DFT results

PET-MAD-S 1.6+D3(BJ) (machine-learned potential) run on hexagonal MgCuP (P63mc, No. 186), (11-20)-oriented surface, 11.8 Å thick film (remark: doubtful: the cells may differ in a second way, such as a distortion that only some of them made, so their differences needn't come from the stated change) finished: E_surf = 1.30 J/m²
PET-OMat-S (machine-learned potential) run on monoclinic MgLa2RhO6 (P21/c, No. 14), (0 1 0)-oriented surface, 5.6 Å thick film finished: E_surf = 1.16 J/m²